Computed values

We ran DFT-PBEsol on Ba3LaY3O9 [No. 146] and found that its GH is 41.44 GPa, its VRH Young's modulus is 110.3 GPa, its elastic stiffness c11 is 173.8 GPa, its elastic stiffness c12 is 88.50 GPa, its elastic stiffness c13 is 65.55 GPa and its elastic stiffness c33 is 191.9 GPa.

When YSc2InN4 [No. 123] (-1% biaxial strain in the (001) plane) is calculated with DFT-r2SCAN, the total energy per atom referenced to zero strain is 3.397 meV/atom and the average in-plane normal stress (+ tensile, − compressive) is -4.123 GPa.

When Nb4VCrMn6 [No. 139] is calculated with DFT-PBEsol, the formation energy per atom is -0.09 eV atom⁻¹.

We ran DFT-r2SCAN on ZrWN [No. 74] (on the lattice of TiWN) and found that its density of states within about 0.2 eV of the Fermi energy is 0.351 states/eV per atom, its unscreened plasma energy averaged over polarisation directions is 4.773 eV and its orientation-averaged ρλ product is 12.72 10⁻¹⁶ Ω m².

When In3BP3As [No. 8] is calculated with HISS, the calculated direct gap Eg,dir is 1.031 eV and the hole effective mass (harmonic mean over directions) is 0.186 mₑ.

When Ru2Rh2Co [No. 71] is calculated with PET-OMat-S (machine-learned potential), the formation energy per atom is 0.08 eV atom⁻¹.

When TiHf2O6 [No. 162] is calculated with DFT-r2SCAN, the calculated density is 8.019 g/cm3, the average nearest-neighbour interatomic distance is 2.024 angstrom, the unit cell dimension a is 5.243 angstrom, the unit cell dimension c is 4.356 angstrom and the average distance from the Hf site to its 6 nearest neighbors is 2.085 angstrom.

When KF2 [No. 166] is calculated with DFT-r2SCAN, the lowest Γ-point phonon frequency excluding acoustic modes (imaginary reported as negative) is 61.62 1/cm, the ε∞ (isotropic average) is 2.460 and the directionally averaged long-wavelength refractive index is 1.569.